Crystal & Space group & System & Method & Remark & Result \\
\hline
m-hafnium(IV) oxide & - & (Nb_Hf + Sn_Hf) complex, charge -2, spin 1/2, about C1 symmetry, nucleus: O with 3 Hf at 2.07 to 2.32 Å and 1 Nb at 2.27 Å, 2.27 Å from the atom with the most spin & HSE06 & the sign means little, as η is near 1 & ¹⁷O quadrupole coupling constant -1.20 MHz; EFG asymmetry parameter η 0.94 \\
corundum (aluminum(III) oxide) & - & (Ge_Al + O_i) complex, charge 0, spin 1/2, about C1 symmetry, nucleus: O with 3 Al at 1.83 to 2.03 Å and 1 Ge at 1.88 Å, 3.89 Å from the atom with the most spin & DD-PBE0 on HSE06 geometries & this charge is never the stable one; the sign means little, as η is near 1 & ¹⁷O quadrupole coupling constant -3.68 MHz \\
MgO & Fm-3m & Mn on Mg's site, charge 0, spin 5/2, about Oh symmetry, nucleus: O with 5 Mg at 2.06 to 2.11 Å and 1 Mn at 2.16 Å, 2.16 Å from the atom with the most spin, mean of 6 alike & r²SCAN on HSE06 geometries & - & ¹⁷O quadrupole coupling constant -0.33 MHz; Voronoi spin population of the atom 0.069 electrons \\
monoclinic zirconium(IV) oxide & #14 & (Ge_Zr + Hf_Zr) complex, charge +1, spin 1/2, about C1 symmetry, nucleus: O with 1 Ge at 1.92 Å, 1 Hf at 2.26 Å and 2 Zr at 2.28 to 2.79 Å, 2.46 Å from the atom with the most spin & r²SCAN on HSE06 geometries & - & ¹⁷O quadrupole coupling constant -4.24 MHz; Voronoi spin population of the atom 0.116 electrons \\
ordered Hf0.5Zr0.5O2 & #7 & Y_Zr, polar orthorhombic phase, Hf and Zr in alternate (001) planes, charge +1, spin 1, about C1 symmetry, nucleus: O with 2 Zr at 2.07 to 2.15 Å and 1 Hf at 2.16 Å, 2.58 Å from the atom with the most spin & HSE06 & a lower, rearranged state exists; the sign means little, as η is near 1 & ¹⁷O quadrupole coupling constant 1.04 MHz; EFG asymmetry parameter η 0.99 \\
HfSiO4 & I41/amd & Ti on Hf's site next to a vacancy of O, charge -1, spin 1/2, about Cs symmetry, nucleus: O with 1 Si at 1.64 Å, 1 Hf at 2.09 Å and 1 Ti at 2.21 Å, 2.21 Å from the atom with the most spin & r²SCAN on HSE06 geometries & the sign means little, as η is near 1 & ¹⁷O quadrupole coupling constant -3.15 MHz \\